Q: What does DFT-HSE06 give for KCNSe [No. 14]?
A: The a is 4.613 angstrom, the b-axis length is 7.829 angstrom and the lattice constant c is 12.11 angstrom.

Task: estimate the DFT-r2SCAN result for Ba4NiSbO8 [No. 10].
Answer: a 5.767 angstrom, b-axis length 5.754 angstrom and lattice constant c 7.153 angstrom

Task: estimate the DFT-r2SCAN result for YC [No. 12].
Answer: a 12.40 angstrom, b-axis length 3.523 angstrom and lattice constant c 8.912 angstrom

Task: estimate the DFT-r2SCAN result for fluorine incorporated on the oxygen sublattice (F(O)) (next to 1 Cr) in CrIn2SbO8 [No. 65] (1/16 substitution).
Answer: a 6.665 angstrom, b-axis length 6.773 angstrom, lattice constant c 6.250 angstrom, avg. dopant–NN distance 2.098 angstrom and volumetric strain based on volume per atom 0.871 %

Task: estimate the DFT-r2SCAN result for Ge11C [No. 5].
Answer: a 8.161 angstrom, b-axis length 8.083 angstrom and lattice constant c 7.001 angstrom

Q: What does DFT-r2SCAN give for MgPt2Ga [No. 123]?
A: The a is 4.060 angstrom and the lattice constant c is 3.622 angstrom.

Q: What does DFT-r2SCAN give for Pt2CuAl3 [No. 115]?
A: The a is 4.158 angstrom and the lattice constant c is 11.63 angstrom.

Q: What does DFT-r2SCAN give for Ge4SeTe3 [Pmc21]?
A: The a is 8.267 angstrom, the b-axis length is 4.329 angstrom and the lattice constant c is 12.13 angstrom.

Q: What does r2SCAN+rVV10 give for W4STe7 [No. 8]?
A: The a is 28.91 angstrom, the b-axis length is 3.489 angstrom and the lattice constant c is 6.037 angstrom.

Q: What does DFT-r2SCAN give for molybdenum incorporated on the iron sublattice (Mo(Fe)) (site 2 of 5) in MnFe5PdNi3 [No. 99] (doped with 10% molybdenum)?
A: The a is 2.593 angstrom, the lattice constant c is 18.21 angstrom, the average nearest-neighbor distance at the 12-coordinate dopant site is 2.575 angstrom and the volumetric strain based on volume per atom is 0.952 %.

Task: estimate the DFT-r2SCAN result for Fe substituting for Zn in Ag2ZnI4 [Pmn21] (1 in 4).
Answer: a 9.093 angstrom, b-axis length 7.697 angstrom, lattice constant c 7.336 angstrom, average nearest-neighbor distance at the 4-coordinate dopant site 2.637 angstrom and volumetric strain based on volume per atom 0.171 %

Q: What does DFT-r2SCAN give for In2Ga2P3As [No. 38]?
A: The a is 4.047 angstrom, the b-axis length is 8.065 angstrom and the lattice constant c is 11.53 angstrom.